{"compound": "Hg2Zn3Se2Te3", "space_group": "R3m", "system": "(11-20) surface, 4.3 Å film", "method": "HSE06", "conduction band minimum below the vacuum level [eV]": 3.4}
{"compound": "Ba2SrCaS4 (barium strontium calcium sulfide)", "space_group": "P2/m", "method": "r2SCAN", "volume [Å3/atom]": 29}